* cubic PtGeTe (space group P2₁3, cubic): Boltzmann transport at a constant relaxation time (r2SCAN's bands fitted to HSE06's, with spin-orbit coupling) p-type Fermi surface complexity factor Nv*K* (10²¹ cm⁻³, 600 K) 9.3
* CsScSe2 (space group R-3m), temperature: 600, doping: 21: DFT (r2SCAN) p-type Fermi surface complexity factor Nv*K* (10²¹ cm⁻³, 600 K) 1.5, maximum p-type power factor at 600 K (τ = 10 fs) 23.4 μW/(cm K²), best-axis power factor S²σ at optimal hole doping at 600 K for a relaxation time of 10 fs 33.2 μW/(cm K²), p-type power factor anisotropy at 600 K (best-axis peak over worst-axis value at the same doping) 8.1